We ran r2SCAN on HSE06 geometries on gallium-site boron in GaN (charge +1, spin 1/2, about C3v symmetry, nucleus: Ga with 4 N at 1.93 to 2.05 Å, 5.2 Å from the atom with the most spin, mean of 3 alike) (remark: the isotropic part lacks core polarization; in a test radical the isotropic part was over 25% off the all-electron value) and found that its isotropic hyperfine parameter a(⁶⁹Ga) is -10.2 MHz and its ⁶⁹Ga anisotropic hyperfine parameter b (A∥ = a + 2b) is 1.16 MHz.